Simulation summary

formula, symmetry, case, theory, result
Ag2SnTe2S, Cmc21, "(100) surface, ending in Te over Ag, from the bulk band edges", r2SCAN+rVV10, CBM depth below vacuum 4.9 eV
BaAs₃, "C2/m, monoclinic", "(110)-oriented surface, As termination above Ba", r2SCAN+rVV10, directionally averaged tensile surface stress 0.8 N/m
GaN, -, boron-for-gallium substitution adjacent to a manganese-for-gallium substitution, DFT-HSE06, defect magnetic moment μ in the q = +2 state 2 Bohr magnetons; defect magnetic moment μ in the q = +1 state 3 Bohr magnetons; defect magnetic moment μ in the q = 0 state 4 Bohr magnetons; defect magnetic moment μ in the q = -1 state 5 Bohr magnetons
GaScCa₂Te₅, "Cmc2₁, orthorhombic", "(100)-oriented surface, GaScCa2Te5 termination above GaScCa2Te5, from the bulk band edges", r2SCAN+rVV10, CBM depth below vacuum 4.0 eV
WScO₄, "Cmmm, orthorhombic", "(131)-oriented surface, O termination above O and ScW, from the bulk band edges", DFT-HSE06, CBM depth below vacuum 3.4 eV
orthorhombic FeBiO₃, -, "(110)-oriented surface, Bi termination above a half-occupied layer of O, O and O, from the bulk band edges", r2SCAN+U, valence band maximum below the vacuum level 5.5 eV
Cd₄Te₃Se, "R3m, rhombohedral", "missing tellurium atom, 3a site (0, 0, 0.94), most favorable growth conditions for the defect", r2SCAN+rVV10 with HSE06 band edges, "defect formation energy ΔH_D,q (q = +2, E_F = E_V) 0.29 eV; defect formation energy ΔH_D,q (q = 0, E_F = E_V) 1.50 eV; defect formation energy ΔH_D,q (q = -1, E_F = E_V) 2.96 eV; defect formation energy ΔH_D,q (q = -2, E_F = E_V) 4.28 eV"
MgBaSi, "Pnma, orthorhombic", "(001)-oriented surface, Ba termination above Si", DFT-r2SCAN, surface energy σ 0.7 J m⁻²